First-principles data

| Formula | Case | Theory | Remark | ¹⁷O QCC (C_Q) [MHz] |
|---|---|---|---|---|
| low-density a-InGaZnO₄ model with ρ = 5.53 g·cm⁻³ | O atom (bonded to 3 In and 1 Zn; 3.06 Å from the defect) at an O vacancy holding one H (charge -1; as H on metal; the missing O was bonded to 1 In, 1 Ga and 1 Zn; nearest metals Zn at 1.8 Å, In at 2.4 Å, Ga at 2.8 Å, In at 2.9 Å and Zn at 3.0 Å) | HSE06 on r2SCAN geometries | such values missed their lab check; a learned potential made the glass; metals trap two of the electrons, and in HSE06 such forms are almost never as stable as charge +1; includes a lasting rearrangement of the glass | -1.36 |